First-principles data

Task: estimate the PBEsol + Boltzmann transport with a constant relaxation time result for Cu2Cd Laves phase in P63/mmc (r2SCAN structure) (remark: the same calculation in r2SCAN missed its lab check on Hall coefficients for a constant mean free path).
Answer: low-field Hall coefficient R_0 for H ∥ a at T = 295 K -2.11 ×10⁻¹⁰ m³/C, low-field ordinary Hall coeff. (295 K, B ∥ c, n-type negative) -1.68 ×10⁻¹⁰ m³/C and directional mean of the ordinary Hall coefficient for ω_cτ ≪ 1 at 295 K (R_H < 0 for electrons) -1.97 ×10⁻¹⁰ m³/C

Task: estimate the r²SCAN+rVV10 result for ZrCl4 adsorbed on H-terminated Si(110), with one H on each top Si atom (coverage 0.80 × 10¹⁴ cm⁻², molecular state).
Answer: shortest nonbonded distance from Zr of the adsorbed species to H of the substrate surface 3.03 angstrom and largest Zr-Cl bond length change upon adsorption 0.006 angstrom

Task: estimate the HSE result for C15 HfNi2 in Fd-3m (r2SCAN structure).
Answer: ρ₀ × λ, isotropic constant electron mean free path 17.9 ×10⁻¹⁶ Ω m²

Q: What does LC-ωPBE-D3(BJ)/SMD//B3LYP-D4 with no outer waters give for the aqueous conversion of [Co(H2PO4)(H2O)5]⁺ (octahedral, quartet, ligand bound by 1 phosphoryl O, protonated at phosphoryl O ×2) to [Co(H2PO4)(H2O)4]⁺ (trigonal bipyramidal, quartet, ligand bound by 1 phosphoryl O, protonated at phosphoryl O ×2) (balanced by liquid water; ligand, in any protonation state: phosphate) (remark: not checked against measurements)?
A: The ΔG° at 25 °C is 16.5 kJ mol⁻¹.

Q: What does GGA-PBEsol give for perovskite SrTiO3 with 7 Ca for Sr in 8 formula units (one quasi-random cell, stress-free, space group Pm, pseudocubic axes a ≤ b ≤ c) (remark: not checked against measurements; functionals disagree on how polar it is; the cell is polar, so this may be a frozen ferroelectric's response; omits the quantum motion that keeps real SrTiO3 non-polar; includes local shifts around the defects)?
A: The point-charge polarization with formal ionic charges is 7.2 μC/cm².

Task: estimate the ωB97X-D3(BJ) result for gaseous Me2SO2⁻ (doublet, in loosely held pieces, anion of: dimethyl sulfone) (remark: the ion is at best metastable).
Answer: Hirshfeld atomic charge of S 0.15 e, least positive Hirshfeld charge at a single O center -0.49 e, maximum Hirshfeld partial charge among the O atoms -0.45 e, unpaired spin population on sulfur from Hirshfeld analysis 0.00 and spin population (Hirshfeld) of each oxygen atom 0.00

Task: estimate the r²SCAN on r²SCAN+rVV10 geometries result for the reaction C=C + H2O → C(OH)-CH of one molecule with one C=C bond in hydrogenated amorphous carbon (a-C:H) with 36% H (modelled as C96H54) (at one 1.33 Å bond picked as typical, with the attacked C bonded to 3 C, and the double bond's other C to 3 C at angles of 108° and 125° to the bond) (remark: the same calculation in r2SCAN+rVV10 missed its lab check on reaction energies; the glass is a bond-switching model).
Answer: Δ_rE relative to the infinitely separated molecule and glass, negative if exoergic 0.76 eV

Q: What does ωB97M-V//ωB97X-D3(BJ) give for the gas-phase dissociation HfF2(OH)2⁺ → HfF(OH)2⁺ + F (remark: not checked against measurements)?
A: The ΔE of dissociation at 0 K is 2.38 eV.

Q: What does ωB97M-V/SMD//B3LYP-D4 with 12 explicit outer waters and a learned potential's vibrations give for the aqueous conversion of [Co(NH2OH)(H2O)5]²⁺ (octahedral, quartet, ligand bound by 1 O on N, protonated at amine N) to [Co(NH2OH)(H2O)5]²⁺ (octahedral, quartet, ligand bound by 1 amine N, protonated at O on N) (ligand, in any protonation state: hydroxylamine) (remark: not checked against measurements; unsure by about 10 kJ/mol)?
A: The ΔG° at 25 °C is 4.0 kJ mol⁻¹.

Task: estimate the r²SCAN+rVV10//rev-vdW-DF2 result for the reaction Mo((CH3)3CN)2Cl* → Mo((CH3)3CN)2* + Cl* on Mo(110) (remark: this method puts whole depositions too far uphill; a ligand is bound by another atom than usual).
Answer: energy of reaction with all species adsorbed separately -1.19 eV

Task: estimate the ωB97M-V/SMD//B3LYP-D4 with 12 explicit outer waters result for ligand substitution in aqueous medium ([NbO(OH)3(H2O)2] + C2H5NO2 ⇄ [NbO(C2H4NO2)(OH)2(H2O)] + 2 H2O) (ligand, in any protonation state: glycinate) (remark: not checked against measurements, and ωB97M-V/SMD's mean absolute error on binding constants is 1.8 log units).
Answer: decimal logarithm of the equilibrium constant K at 25 °C 1.1 and standard Gibbs energy of reaction (Δ_rG°) at 25 °C -6.0 kJ mol⁻¹

Q: What does DD-PBE0 on HSE06 geometries give for Zn_Ga in IGZO in P2/m, no. 10 (Ga and Zn ordered in rows, charge +1, spin 1, about Cs symmetry, nucleus: Zn with 4 O at 1.94 to 1.99 Å, 2.47 Å from the atom with the most spin, mean of 2 alike)?
A: The spin density integrated over the atom's Voronoi cell is 0.014 electrons.

Task: estimate the B2GP-PLYP-D3(BJ)//ωB97X-D3(BJ) result for the gas-phase dissociation Ta(NtBu)(OH)2 → Ta(NtBu)(OH) + OH (remark: not checked against measurements).
Answer: BDE at 0 K 5.54 eV

Task: estimate the r²SCAN+rVV10 result for the reaction Al* + 3 F* + 3 CH4(g) → Al vacancy + Al(CH3)3(g) + 3 HF(g) at a top Al atom (originally bonded to 3 F and 3 O) on fluorinated α-Al2O3(0001), with 10.2 F per nm² (in a rebuilt form of the surface, 1.37 nm² cell) (remark: this method missed its lab check on which materials etch; the starting site has a lower form; the surface has many rebuilt forms, and lower ones may exist).
Answer: net reaction energy per atom removed 10.70 eV

Task: estimate the r²SCAN+rVV10 result for polar orthorhombic (Pca21) HfO2 with Mg on 3.12% of the cation sites and compensating vacancies on 1.56% of the O sites ((111) film at -2% biaxial strain, one quasi-random Hf31MgO63 cell).
Answer: average Bader charge per Mg atom 1.77 e, average Bader charge per Hf atom 2.72 e and average Bader charge per O atom -1.37 e

Task: estimate the HSE06 on r²SCAN geometries result for an O atom (bonded to 2 In and 2 Ga at 1.97 to 2.27 Å) in amorphous multicomponent oxide with In, Ga and Zn cations in a mole ratio of 10:1:1 (pristine structure from quench run 3) (remark: such values missed their lab check; a learned potential made the glass).
Answer: electric quadrupole coupling constant C_Q of the O-17 nucleus 1.82 MHz

Task: estimate the PBEsol on HSE06 geometries result for a vacancy of O next to a vacancy of O in alpha-quartz GeO2 in P3121 (charge +1, spin 1/2, about C1 symmetry, nucleus: O with 2 Ge at 1.73 to 1.78 Å, 1.78 Å from the atom with the most spin, the lower in isotropic coupling's size of 2 such) (remark: this charge is never the stable one).
Answer: isotropic ¹⁷O hyperfine constant A_iso 0.94 MHz, ¹⁷O axial hyperfine parameter b with A∥ = a + 2b -15.3 MHz, electric quadrupole interaction constant eQV_zz/h of O-17 -6.91 MHz and spin density integrated over the atom's Voronoi cell 0.090 electrons

Task: estimate the r²SCAN with semicore states result for an O atom (bonded to 1 Ga and 3 Zn at 1.88 to 2.10 Å) in amorphous multicomponent oxide with In, Ga and Zn cations in a mole ratio of 3:1:2 (pristine structure from quench run 4) (remark: such values missed their lab check; a learned potential made the glass; the sign means little, as η is near 1).
Answer: electric quadrupole coupling constant C_Q of the O-17 nucleus 3.18 MHz

Task: estimate the B3LYP-D4/C-PCM result for Si(OH)2F-F in aqueous solution (pre-attack state, target bond denoted by the dash).
Answer: Si(central)–F(leaving) bond length 1.599 angstrom

Task: estimate the HSE06-D3(BJ)//r²SCAN+rVV10 result for the reaction Si-H* + PH3 → Si-PH2* + H2 on Si0.5Ge0.5(100)-(2×1) slab with one H adsorbed on each atom of the surface dimers (supercell area of 1.22 nm²) (remark: r2SCAN+rVV10 missed its lab check on barriers; one random arrangement of the alloy).
Answer: activation barrier from the adsorbed state 2.14 eV and ΔE_TS (vs. separated reactants) 1.80 eV

Q: What does rev-vdW-DF2 give for the elementary step SiHI* + * → SiI* + H* on Mo5Si3(110) with Si termination (remark: not checked against measurements)?
A: The energy of reaction with all species adsorbed separately is -0.25 eV.

Q: What does transition-state theory on optB88-vdW//r²SCAN+rVV10 give for dicarbonyl(cyclopentadienyl)cobalt adsorbed on W (110), bare (supercell area of 1.13 nm²) (remark: not checked against measurements; the adsorbed molecule has a nearly broken bond)?
A: The Arrhenius activation energy E_a,des for desorption of the intact molecule, T = 250 °C is 4.28 eV, the decadic logarithm of the molecular desorption rate constant in s⁻¹ at 150 °C is -30.9, the decadic logarithm of the molecular desorption rate constant in s⁻¹ at 250 °C is -21.1, the decadic logarithm of the molecular desorption rate constant in s⁻¹ at 350 °C is -14.5 and the decadic logarithm of the molecular desorption rate constant in s⁻¹ at 450 °C is -9.8.

Q: What does r²SCAN give for Pb_Zr in baddeleyite (zirconia) (lowest formation energy configuration for each q) (remark: not checked against measurements)?
A: The relaxation volume for q = -2, E_F at the VBM is 16.5 Å³, the relaxation volume for q = -2, E_F at the CBM is 16.2 Å³, the ∂E^f/∂ε_biax, (001) plane, tensile ε > 0, q = -2, E_F = VBM is -320 meV/% and the strain coefficient of the formation energy for uniaxial stress along [100], tension positive, charge state q = -2, E_F = VBM is -152 meV/%.

Q: What does r²SCAN+rVV10 give for Al-for-Hf substitution at the (100)-plane 180° ferroelectric domain wall in o-phase (Pca2_1) HfO2 (with the tetragonal pattern reversed and the polar layers in register, charge -1, defect at (0, 0, 0) of the non-polar parent's cell, one defect per 51 Å² of wall)?
A: The shortest Al bond length at the most stable site at the domain wall is 1.83 angstrom, the QTAIM (Bader) net charge of Al at its lowest-energy position at the domain wall is 2.59 e, the shortest bond length of Al in the energetically favored domain is 1.89 angstrom and the net atomic charge of Al from Bader analysis, preferred domain is 2.59 e.

Task: estimate the GGA-PBEsol result for the tetragonal (P42/nmc) phase of Hf0.5Zr0.5O2 doped with Sr on 6.25% of cation sites, with 3.12% of the O sites vacant for charge compensation (-2% biaxial strain relative to the polar phase's (111) plane, lowest-energy orientation for this phase, one Hf15Zr15Sr2O62 SQS cell) (remark: not checked against measurements; the tetragonal cell is distorted, and is tetragonal only on average).
Answer: average high-frequency dielectric constant ε_∞ 5.19

Q: What does r²SCAN+rVV10 on rev-vdW-DF2 geometries give for an ordered monolayer of the phosphonic acid C6H6F9O3P (R-PO(OH)2 → RPO3H* + ½ H2, R = 1H,1H,2H,2H-perfluorohexyl) on bare (111)-oriented copper surface (remark: not checked against measurements; a small difference, which magnifies errors)?
A: The energy change per molecule added on taking the packing density from 2.60 to 3.04 per nm² (negative if energy is released) is -3.7 eV and the energy change per molecule added on taking the packing density from 3.04 to 3.64 per nm² (negative if energy is released) is -2.3 eV.

Q: What does r²SCAN give for an additional potassium atom in the amorphous Ti37Al27C36 matrix (relaxed from the largest voids, site-averaged) (remark: a learned potential made the glass)?
A: The local moment on the K atom at its resting site is 0.0 Bohr magnetons and the distance from K to its nearest neighbor at rest is 2.73 angstrom.

Q: What does HSE give for substitutional F at the O site in a-InGaZnO with In:Ga:Zn = 2:1:2 (Fermi level at the CB minimum, reservoirs ½F2 and ½O2) (remark: a learned potential made the glass; not checked against measurements; some sites trap no further electrons; some of its traps are shallow in r2SCAN, and may ionise in a larger cell)?
A: The SD of E_form over sites (charge state -1) is 0.54 eV.

Task: estimate the ωB97M(2)//PBE0-D3(BJ) result for the gas-phase reaction Hf(NMe2)3(OiPr) → Hf(NMe2)2(OiPr) + NMe2 (remark: not checked against measurements).
Answer: BDE at 298 K 394.8 kJ mol⁻¹

Task: estimate the RPBE result for MeSH adsorbed on bare RuO2(110) (coverage 0.85 × 10¹⁴ cm⁻², molecular state) (remark: the same calculation in r2SCAN+rVV10 missed its lab check; the slab's magnetism is unchecked; at best metastable, as a reacted form is lower in r2SCAN+rVV10).
Answer: E_ad (negative values indicate attraction to the surface) -0.85 eV

Task: estimate the r²SCAN+rVV10 on r²SCAN geometries result for brittle cleavage along a (111) sheet of Re solutes occupying Al lattice sites in aluminum in Fm-3m, no. 225 (rhenium sheet concentration 3.63/nm², equivalent to 1 in every 4 primitive planar cells, neutral supercell, split at an interlayer distance of 2.30 Å) (remark: the same calculation in r2SCAN missed its lab check).
Answer: change in relaxed cleavage energy per rhenium atom (energy of segregation from the crystal to the cleaved surface, negative means embrittlement) 0.69 eV and relative change in relaxed cleavage energy compared with the pristine crystal 18.2 %

Q: What does HSE06 (partly with r²SCAN force constants) + T-matrix and Boltzmann transport give for Na_In in cubic indium oxide (In site with C2 symmetry, neutral charge state, defect concentration 1×10²⁰ cm⁻³, T = 300 K, RTA) (remark: the same calculation in r2SCAN missed its lab check)?
A: The 50% accumulation frequency of the lattice thermal conductivity is 1.3 THz and the phonon mean free path Λ corresponding to a normalized cumulative thermal conductivity of 50% is 130 nm.